First-principles data

| compound | symmetry | system | functional | result |
|---|---|---|---|---|
| monoclinic CaZnSiO4·H2O | Cc | - | the Bethe-Salpeter equation (on r2SCAN's bands) | BSE-calculated electron–hole binding energy of the lowest-lying spin-singlet exciton 0.913 eV; ΔE_ST 162.2 meV; oscillator strength f of the lowest-energy bright exciton, maximized over light polarization 0.56 per nm³; total oscillator strength per unit volume of the lowest-energy bright exciton 0.19 per nm³; energy of the first non-dark singlet exciton relative to the lowest singlet 264 meV; energy of the first bright exciton relative to the lowest singlet exciton 264 meV |
| orthorhombic Na5AsSe4Br2 | Amm2 | gap: G0W0 | the Bethe-Salpeter equation (on r2SCAN's bands) | BSE-calculated electron–hole binding energy of the lowest-lying spin-singlet exciton 0.957 eV; energy of the first bright exciton relative to the lowest singlet exciton 829 meV; energy of the first non-dark singlet exciton relative to the lowest singlet 642 meV; total oscillator strength per unit volume of the lowest-energy bright exciton 0.20 per nm³; oscillator strength f of the lowest-energy bright exciton, maximized over light polarization 0.6 per nm³; ΔE_ST 265.3 meV |